Calculated properties

gas-phase reaction Zn(C2H5)I → Zn(C2H5) + I
functional: r²SCAN-D4//PBE0-D3(BJ)
remark: not checked against measurements
molar reaction enthalpy at 298 K: 326.1 kJ mol⁻¹

the gas-phase ligand exchange Ga(CH3)3 + Si2H6 → GaH(CH3)2 + CH3SiH2SiH3
functional: CCSD(T)//ωB97X-D3(BJ)
remark: not checked against measurements
ΔH of reaction at 298 K: -2.0 kJ mol⁻¹

gas-phase protolysis Ir(acac)(cod) + HI → Ir(cod)I + Hacac, Hacac: acetylacetone (enol), acac: acetylacetonate, cod: 1,5-cyclooctadiene
functional: ωB97M-V//ωB97X-D3(BJ)
remark: this method missed its lab check on transition metals' reaction enthalpies
ΔH of reaction at 298 K: 46.7 kJ mol⁻¹
free enthalpy of reaction Δ$_{r}$G at 100 °C and 1 bar: 25.9 kJ mol⁻¹
free enthalpy of reaction Δ$_{r}$G at 200 °C and 1 bar: 20.4 kJ mol⁻¹
free enthalpy of reaction Δ$_{r}$G at 300 °C and 1 bar: 15.1 kJ mol⁻¹
free enthalpy of reaction Δ$_{r}$G at 400 °C and 1 bar: 9.9 kJ mol⁻¹

gas-phase reaction Sb(NMe2)3 + NH3 → Sb(NH2)(NMe2)2 + HNMe2
functional: r²SCAN-D4//PBE0-D3(BJ)
remark: not checked against measurements
enthalpy change of the reaction at 298 K: 5.8 kJ mol⁻¹

gas-phase reaction GeCl3(OiPr) → GeCl3(OH) + propene
functional: ωB97M-V//PBE0-D3(BJ)
remark: not checked against measurements
enthalpy change of the reaction at 298 K: 67.6 kJ mol⁻¹
free energy change ΔG for the reaction at 298 K, 1 bar: 12 kJ mol⁻¹
free energy change ΔG for the reaction at 500 K, 1 bar: -28 kJ mol⁻¹
free energy change ΔG for the reaction at 700 K, 1 bar: -68 kJ mol⁻¹

the gas-phase reaction cyclo[C(CH3)(SiH3)CHCHCHCH] → cyclo[CH(CH3)CHCHCHCH] + SiH2
functional: ωB97M(2)//PBE0-D3(BJ)
remark: not checked against measurements
molar reaction enthalpy at 298 K: 244.3 kJ mol⁻¹

gas-phase reaction Al(EtCp)I2 → Al(CH3)I2 + cyclo[C(CH2)CHCHCHCH]
functional: r²SCAN-D4//PBE0-D3(BJ)
remark: not checked against measurements
molar reaction enthalpy at 298 K: 156.3 kJ mol⁻¹

gas-phase reaction RhH(CO)$_{4}$ + HI → RhI(CO)$_{4}$ + H$_{2}$
functional: PBE0-D3(BJ)//ωB97X-D3(BJ)
remark: the same calculation in ωB97M-V missed its lab check on transition metals' reaction enthalpies
ΔH of reaction at 298 K: -37.6 kJ mol⁻¹